Task: estimate the PET-OMAD-S (machine-learned potential) result for ordered CdAs₁.₂₅P₀.₇₅ in #3.
Answer: G_VRH 21.52 GPa, Hill-averaged Young's modulus 55.53 GPa, frequency of the highest optical mode at Γ in the computed cell 364.8 cm⁻¹, mixing energy relative to CdAs₂ and CdP₂ in the I4122 structure 16.89 meV per atom, Voigt-Reuss-Hill Poisson ratio ν_VRH 0.290 and polycrystalline longitudinal elastic wave velocity v_l 3.675 km s⁻¹

Task: estimate the PBEsol+DMFT result for ordered Hf₀.₅Zr₀.₅Pd in #47 (at the lattice parameters of HfZrAu₂).
Answer: theoretical band gap 0.0 eV

Q: What does DFT-r2SCAN give for LiPd₂Au₉ in #164?
A: The V/N is 17 Å3/atom.

Task: estimate the r2SCAN+SOC result for Ga₂Al₃P₂Sb₃ in #160 (at 1.5 GPa).
Answer: V/N 25 Å3/atom

Task: estimate the DFT (LDA) result for VTeSe in #10 (remark: doubtful: it includes the strain energy of another functional's geometry).
Answer: mixing energy relative to VTe₂ and VSe₂ in the P3̄m1 structure 5.286 meV per atom

Task: estimate the DFT (LDA) result for TaMoCo₂ in #65.
Answer: V/N 13 Å3/atom

Q: What does rVV10 give for ordered GeS₁.₅Se₀.₅ in #1 (remark: doubtful: it relaxed to a cell whose proportions differ from the given one's by over 8%)?
A: The theoretical band gap is 1.3 eV.

Task: estimate the DFT-PBEsol result for MoN₂ in #187 ((0001) in-plane biaxial strain of -1%).
Answer: E_strain 4.145 meV per atom and average of the two in-plane principal stresses (tension taken as positive) -6.860 GPa

Q: What does MACE-MPA-0 (machine-learned potential) give for Mn₂CoSn in #216 ((111) in-plane biaxial strain of -2%) (remark: without LO-TO splitting)?
A: The maximum zone-center phonon frequency (no LO-TO splitting) is 229 cm⁻¹.

Task: estimate the DFT-HSE06 result for Co₄AgRuAl₄ in #10 (remark: doubtful).
Answer: V/N 14 Å3/atom

Q: What does DFT-HSE06 give for Mg2CdZnO4 in I-42m?
A: The elastic Debye temperature θ_D is 420.8 K.

Q: What does r2SCAN+rVV10 give for VS2 in R-3m (+1.6% biaxial strain in the (0001) plane)?
A: The density of electronic states g(E) within roughly 0.2 eV on either side of the Fermi level is 0.332 states/eV per atom, the ⟨v_F⟩ is 2.131 10⁵ m/s, the DOS spin polarization near E_F is 34.41 % and the maximum local spin moment is 1.067 Bohr magnetons.

Task: estimate the HSEsol+SOC result for InGa₂BAsP₃ in #8.
Answer: direction-averaged hole mass m_h (harmonic mean) 0.229 m_e and mixing energy relative to InGa₂BAs₄ and InGa₂BP₄ in the Cm structure 32.52 meV per atom

Q: What does DFT-r2SCAN give for L12 Pd3Sn in Pm-3m (+2% biaxial strain in the (110) plane)?
A: The density is 11.10 g/cm^3, the average nearest-neighbor distance is 2.781 Å, the shortest Pd–neighbor distance in the first coordination shell is 2.781 Å, the maximum first-shell Pd–neighbour separation r_max is 2.886 Å and the relative change in the (110) interplanar spacing is -1.691 %.

Q: What does DFT (LDA) give for ordered MoAs₀.₄P₀.₆ in #187?
A: The E_f is -0.6 eV atom⁻¹.

Q: What does DFT-HSE06 give for Ti6AuTe2 in P-62m?
A: The E_f is -0.5 eV atom⁻¹.